1. CuAs2O6 (space group C2/m): r2SCAN+U electrons per atom (filled shells, Cu 3d) 9.1, band centre from the valence band top (filled shells, Cu 3d) -3.29 eV, electrons per atom (filled shells, As 4s) 0.7, band centre from the valence band top (filled shells, As 4s) -9.74 eV, electrons per atom (filled shells, As 4p) 1.2, band centre from the valence band top (filled shells, As 4p) -5.61 eV